compound  system  functional  remark  excess stress per surface in the direction of the 5.25 Å cell edge (positive values tensile) [N/m]  surface excess stress per side of the slab, at right angles to the 5.25 Å cell axis (negative if compressive) [N/m]  magnitude of the excess shear stress per face along the 5.25 Å cell edge [N/m]
substrate-free Hf0.5Zr0.5O2 film with a thickness of 8 cation layers, cut parallel to the (011) plane of the polar Pca21 crystal  polar axis [001], Hf planes alternating with Zr planes, adsorbed F⁻ (positive face) and F on O sites (negative face), each at a coverage of 2 per 37 Å²  r2SCAN+rVV10  not checked against measurements; includes the effect of the field from its faces' net charge; it may have no barrier to the lower form; only metastable  -1.84  3.52  0.12